DFT results

tetragonal ordered CeMnSi0.25Ge0.75 in I4mm, under 5 GPa; r²SCAN; volume strain ε_V: -4.985 %
cubic Mn3Pt in Pm-3m; PET-OMat-S (machine-learned potential); volume per atom: 13.1 A^3/atom
CuAu-I-type MnPd; HISS (remark: not the ground state; without LO-TO splitting); maximum zone-center phonon frequency (no LO-TO splitting): 201 cm-1
trigonal YTlGeCl6 in P312; mBEEF; orientationally averaged effective hole mass (harmonic average): 2.484 m₀
trigonal La2YO3 in P-3m1, (0001) in-plane biaxial strain of -1.2%; HSE; calculated band-gap energy: 0.00 eV
Mg2ScWO6 in R3; r²SCAN; volume per atom: 10.9 A^3/atom
hexagonal SnPtS2Se2 in P-6m2; optB86b-vdW; density of states within about 0.2 eV of the Fermi energy: 0.461 states/eV per atom; polycrystalline shear modulus in the Voigt-Reuss-Hill approximation: 12.30 GPa; isotropic Young's modulus in the Voigt–Reuss–Hill (VRH) scheme: 34.03 GPa; C11: 94.04 GPa; C12: 48.67 GPa; C13: 24.51 GPa
tetragonal SrAuZn2Sn in I4mm; GGA-PBEsol (remark: without LO-TO splitting); maximum zone-center phonon frequency (no LO-TO splitting): 169 cm-1
rhombohedral NaIrS2 in R-3m; r²SCAN; density ρ: 6.543 g/cm^3; avg. NN distance r_NN: 2.516 angstrom; cell parameter a: 3.651 angstrom; unit-cell edge length c: 18.43 angstrom; average nearest-neighbor distance at the 6-coordinate Na site: 2.844 angstrom
chalcopyrite copper gallium diselenide, -0.8% [100] uniaxial strain; CHGNet 0.3.0+D3(BJ) (machine-learned potential); E(ε) − E(0): 0.063 meV/atom; uniaxial stress (tension positive): -0.116 GPa
rhombohedral Be3ZnSeTe3 in R3m; PET-OMAD-S (machine-learned potential); volume per atom: 22.2 A^3/atom
orthorhombic ordered In0.25Ga0.25Al0.5Sb in Pmm2; r²SCAN; volume per atom: 30.6 A^3/atom
monoclinic Rb2NaInI2Cl2 in P2/m; r²SCAN (remark: doubtful: the cell and its end members may not have kept one structure); alloy formation enthalpy from the P2/m parent compounds Rb2NaInI4 and Rb2NaInCl4: 40.36 meV/atom
tetragonal HfZrHgIn in I4/mmm, under 15 GPa; LDA; volume per atom: 18.1 A^3/atom
monoclinic La2AuCu in Pm; GGA-PBEsol (remark: without LO-TO splitting); maximum zone-center phonon frequency (no LO-TO splitting): 125 cm-1
orthorhombic ordered Mg0.8Zn0.2S0.4Se0.6 in Imm2, (001) in-plane biaxial strain of +0.75%; HSE; calculated lowest direct band-gap energy E_dir: 3.603 eV
cubic ordered Cs0.5Rb0.5VN2 in F-43m, +2% [110] uniaxial strain; DD-RSH-CAM; calculated band-gap energy: 1.34 eV
Zr2Ge in I4/mcm; mBEEF; volume per atom: 19.7 A^3/atom
rhombohedral Sc2In2S in R-3m, -0.5% [11-20] uniaxial strain; HSE; calculated band-gap energy: 0.00 eV
monoclinic ordered BeHgSe1.5S0.5 in Pm; GGA-PBEsol; shear sound speed (polycrystalline): 2.031 km s⁻¹; Debye characteristic temperature from elastic data: 244.3 K
cubic Ba2CrTaO6 in Fm-3m; PBEsol+U (remark: not the ground state); net spin moment: 0.30 μB/atom
rhombohedral Na2LaTlI6 in R3, under 1 GPa; r²SCAN; volume strain ε_V: -6.147 %
tetragonal Cr4In in I4/m; MACE-MPA-0 (machine-learned potential) (remark: without LO-TO splitting); maximum zone-center phonon frequency (no LO-TO splitting): 229 cm-1
monoclinic ordered Ge0.625Si0.375 in Pm; HSE; calculated band-gap energy: 0.77 eV
tetragonal ordered CuGa0.5Al0.5S2 in I-4; GGA-PBEsol (remark: doubtful); low-frequency dielectric constant: 9.8
Sr2CuO2F2 in I4/mmm; HSE; volume per atom: 14.4 A^3/atom
rhombohedral NaBaSrO6I in R3; GGA-PBEsol; polycrystalline shear modulus in the Voigt-Reuss-Hill approximation: 22.81 GPa; isotropic Young's modulus in the Voigt–Reuss–Hill (VRH) scheme: 59.16 GPa; C11: 78.36 GPa; C12: 23.83 GPa; C13: 35.94 GPa
rhombohedral NaLa2TaS6 in R3; r²SCAN; density ρ: 4.487 g/cm^3; avg. NN distance r_NN: 2.559 angstrom; cell parameter a: 6.990 angstrom; unit-cell edge length c: 17.69 angstrom; average nearest-neighbor distance for sulfur atoms: 2.459 angstrom
tetragonal AlB4N5 in I-4, (001) in-plane biaxial strain of +1.5%; r²SCAN; volume per atom: 6.8 A^3/atom
monoclinic ordered InSn0.5Ge0.5Se2 in P2/m; MACE-MPA-0 (machine-learned potential); formation enthalpy: -0.38 eV atom⁻¹
hexagonal ScCu2In3 in P6/mmm; PET-OMat-S (machine-learned potential); polycrystalline shear modulus in the Voigt-Reuss-Hill approximation: 29.14 GPa; isotropic Young's modulus in the Voigt–Reuss–Hill (VRH) scheme: 77.11 GPa; C11: 102.8 GPa; C12: 55.28 GPa; C13: 47.73 GPa; C33: 154.8 GPa
monoclinic ordered Hf0.5Ti0.5S2 in C2/c; rVV10; volume per atom: 21.2 A^3/atom